DFT results

RuCs2Br5Cl (space group No. 107) | DFT-LDA (remark: doubtful: it includes the strain energy of another functional's geometry) | excess enthalpy over a mechanical mixture of Fm-3m Cs2RuBr6 and Fm-3m Cs2RuCl6: 10.73 meV atom⁻¹
RuCs2BrCl5 (space group No. 107) | GGA-PBEsol | excess enthalpy over a mechanical mixture of Fm-3m Cs2RuBr6 and Fm-3m Cs2RuCl6: 2.317 meV atom⁻¹ | isotropic Poisson ratio (VRH): 0.277 | polycrystalline P-wave velocity: 2.265 km s⁻¹ | polycrystalline transverse sound velocity: 1.258 km s⁻¹ | Debye temperature from elastic constants: 134.9 K
RuCs2Br2Cl4 (space group No. 139) | MACE-MPA-0 (machine-learned potential) (remark: doubtful: the cell and its end members may not have kept one structure) | excess enthalpy over a mechanical mixture of Fm-3m Cs2RuBr6 and Fm-3m Cs2RuCl6: 2.217 meV atom⁻¹